Calculated properties

Within DFT (r2SCAN), Ba₂TbNbO₆ [I4/m] is found to have an electronic permittivity of 4.47.